Computed values

According to vdW-DF3-opt2, KCdI₃ (R3c, no. 161) has a net magnetization of 0.0 μ_B/atom.

According to r2SCAN meta-GGA, LiZn₂Al (P3̄m1, no. 164) has a net magnetization of 0.0 μ_B/atom.

According to GGA-PBEsol, Mg₂Pt₂B (P4/mbm, no. 127) has a net magnetization of 0.0 μ_B/atom.

At the r2SCAN meta-GGA level, PbV2O6 (P-3) shows a net magnetization of 0.0 μ_B/atom.